Computed values

Mg3CdTe4 in P-43m, Cl_i center, alloy with ordered site occupancies / DD-RSH-CAM / r_min(Cl–Mg), charge state q = -1 2.48 Å